Calculated properties

1. Ru1 Ta1 [P4/mmm], starting from the P4/mmm structure: r2SCAN average DOS within approximately ±0.2 eV of the Fermi level 0.922 states/eV per atom, mean magnitude of the group velocity on the Fermi surface 5.111 10⁵ m/s
2. Mn1 Ni1 Pt1 Ru1 [Pmmm]: revPBE average DOS within approximately ±0.2 eV of the Fermi level 1.078 states/eV per atom, mean magnitude of the group velocity on the Fermi surface 3.112 10⁵ m/s, spin polarisation of the electronic states near the Fermi level 33.25 %, maximum spin magnetic moment on a single atom 2.855 μ_B
3. Ag1 Al2 Cu1 [Pmm2]: LAK average DOS within approximately ±0.2 eV of the Fermi level 0.217 states/eV per atom, mean magnitude of the group velocity on the Fermi surface 8.862 10⁵ m/s
4. Ga2 Li1 Sc2 [P4/mbm]: r2SCAN average DOS within approximately ±0.2 eV of the Fermi level 0.686 states/eV per atom
5. Al1 C2 In1 Ti4 [P-6m2], under biaxial strain of +3% in the (0001) plane: r2SCAN average DOS within approximately ±0.2 eV of the Fermi level 0.300 states/eV per atom
6. Ir1 Pt1 Si2 [P21/m], under biaxial strain of -1% in the (010) plane: PBE average DOS within approximately ±0.2 eV of the Fermi level 0.140 states/eV per atom, E_strain 3.398 meV/atom, ⟨σ_∥⟩ (tension positive) -3.716 GPa
7. Re1 S4 Ti1 [P-6m2], pressurized to 1.5 GPa: PBEsol average DOS within approximately ±0.2 eV of the Fermi level 0.748 states/eV per atom, maximum spin magnetic moment on a single atom 0.000 μ_B
8. Mn2 Pt1 Ru1 [F-43m], lattice parameters set to FePtMn2 values: WC (remark: doubtful) average DOS within approximately ±0.2 eV of the Fermi level 1.346 states/eV per atom, mean magnitude of the group velocity on the Fermi surface 2.575 10⁵ m/s, spin polarisation of the electronic states near the Fermi level 8.52 %, maximum spin magnetic moment on a single atom 2.603 μ_B
9. B4 Hf3 V1 [Pm]: PBE average DOS within approximately ±0.2 eV of the Fermi level 0.467 states/eV per atom
10. CaF2-type cobalt disilicide: PBE average DOS within approximately ±0.2 eV of the Fermi level 0.350 states/eV per atom, mean magnitude of the group velocity on the Fermi surface 7.388 10⁵ m/s, direction-averaged Drude plasma frequency 6.337 eV, (ρλ)_avg over directions 9.340 10⁻¹⁶ Ω m² [expt.: plasma energy = 5.8 eV (optical)]
11. Mo1 Nb1 Pt6 [P-6m2]: r2SCAN average DOS within approximately ±0.2 eV of the Fermi level 0.531 states/eV per atom
12. Se1 Te1 Zr1, 2D sheet, under an in-plane biaxial strain of +1%: PBE (remark: doubtful) average DOS within approximately ±0.2 eV of the Fermi level 0.173 states/eV per atom
13. C1 Hf1 W1 [P3m1]: r2SCAN average DOS within approximately ±0.2 eV of the Fermi level 0.232 states/eV per atom, mean magnitude of the group velocity on the Fermi surface 2.391 10⁵ m/s
14. NbSTe [P-3m1]: WC average DOS within approximately ±0.2 eV of the Fermi level 0.595 states/eV per atom
15. rocksalt hafnium(IV) carbide [Fm-3m]: PBE+SOC average DOS within approximately ±0.2 eV of the Fermi level 0.135 states/eV per atom
16. Mo1 N2 Zr1 [P-6m2], under biaxial strain of -0.5% in the (0001) plane: PBE average DOS within approximately ±0.2 eV of the Fermi level 0.395 states/eV per atom, mean magnitude of the group velocity on the Fermi surface 4.436 10⁵ m/s, E_strain 0.897 meV/atom, ⟨σ_∥⟩ (tension positive) -2.624 GPa
17. C1 Ge1 Si1 Sn1 [R3m]: r2SCAN average DOS within approximately ±0.2 eV of the Fermi level 0.318 states/eV per atom, mean magnitude of the group velocity on the Fermi surface 8.879 10⁵ m/s
18. CuAl3 [I4/mmm], on the lattice of AgAl3: r2SCAN average DOS within approximately ±0.2 eV of the Fermi level 0.332 states/eV per atom, mean magnitude of the group velocity on the Fermi surface 13.46 10⁵ m/s
19. Al5 Co1 Cu1 [Cm], under biaxial strain of +0.5% in the (010) plane: PBEsol average DOS within approximately ±0.2 eV of the Fermi level 0.445 states/eV per atom, E_strain 0.167 meV/atom, ⟨σ_∥⟩ (tension positive) 0.647 GPa
20. Ag3 Cu2 Pd1 Sn2 [Pm], under biaxial strain of +0.5% in the (100) plane: PBE average DOS within approximately ±0.2 eV of the Fermi level 0.312 states/eV per atom
21. ordered NiSe0.5Te0.5, 2D sheet: r2SCAN average DOS within approximately ±0.2 eV of the Fermi level 1.280 states/eV per atom
22. ordered TiSi0.5Ge0.5 [C2/m], under biaxial strain of -3.6% in the (010) plane: WC average DOS within approximately ±0.2 eV of the Fermi level 0.479 states/eV per atom
23. ordered Hf0.8Zr0.2N [R-3m], under biaxial strain of -0.5% in the (0001) plane: PBE average DOS within approximately ±0.2 eV of the Fermi level 0.315 states/eV per atom, E_strain 0.826 meV/atom, ⟨σ_∥⟩ (tension positive) -2.330 GPa
24. Lu1 Pt1 Ta1 Zn1 [P4mm]: LAK average DOS within approximately ±0.2 eV of the Fermi level 0.613 states/eV per atom, mean magnitude of the group velocity on the Fermi surface 4.124 10⁵ m/s
25. ordered Zr0.5Ti0.5N [P4/mmm], pressurized to 3 GPa: PBE average DOS within approximately ±0.2 eV of the Fermi level 0.425 states/eV per atom, mean magnitude of the group velocity on the Fermi surface 7.130 10⁵ m/s
26. Al1 C1 [P63/mmc]: rev-vdW-DF2 average DOS within approximately ±0.2 eV of the Fermi level 0.549 states/eV per atom, mean magnitude of the group velocity on the Fermi surface 5.079 10⁵ m/s
27. epsilon-Hf3N2, under biaxial strain of +2% in the (0001) plane: r²SCAN+rVV10 average DOS within approximately ±0.2 eV of the Fermi level 0.247 states/eV per atom
28. Ru2 Si3 W1 Zr3 [Amm2]: PBE average DOS within approximately ±0.2 eV of the Fermi level 0.390 states/eV per atom
29. PtMoTe4 [P-6m2], -1% biaxial strain in the (0001) plane: PBE average DOS within approximately ±0.2 eV of the Fermi level 0.421 states/eV per atom
30. Fe6PtNi [P4/mmm]: PBE average DOS within approximately ±0.2 eV of the Fermi level 0.973 states/eV per atom, spin polarisation of the electronic states near the Fermi level -52.71 %, maximum spin magnetic moment on a single atom 2.700 μ_B
31. VS2 (vanadium(IV) sulfide) [Pnnm]: r2SCAN average DOS within approximately ±0.2 eV of the Fermi level 0.237 states/eV per atom, spin polarisation of the electronic states near the Fermi level 72.31 %, maximum spin magnetic moment on a single atom 1.390 μ_B
32. Cu1 Ti2 W3 [C2], pressurized to 12 GPa: PBE average DOS within approximately ±0.2 eV of the Fermi level 0.998 states/eV per atom